ScFe2B2C [I4/mmm] by r2SCAN -> worst-axis ρ0λ 39.1 ×10⁻¹⁶ Ω m²
Y2Ag2Ge3 [Cmcm] by r2SCAN -> worst-axis ρ0λ 75.1 ×10⁻¹⁶ Ω m²
Ru9Al3B8 [P-62m] by r2SCAN -> worst-axis ρ0λ 100 ×10⁻¹⁶ Ω m²
Rh2Pd3Pt3 [Immm] by r2SCAN -> worst-axis ρ0λ 8.83 ×10⁻¹⁶ Ω m², degree of spin polarization of the current -1 %
Y3Rh7Pd2 [R-3m] by r2SCAN -> worst-axis ρ0λ 19.2 ×10⁻¹⁶ Ω m²
Rh3Zn2Ga [P-3m1] by r2SCAN -> worst-axis ρ0λ 11.8 ×10⁻¹⁶ Ω m²
InSn2GeTe4 [P2/m] by r²SCAN+rVV10 -> worst-axis ρ0λ 28.0 ×10⁻¹⁶ Ω m²
La2Pt9Ga16 [Immm] by r2SCAN -> worst-axis ρ0λ 49.5 ×10⁻¹⁶ Ω m²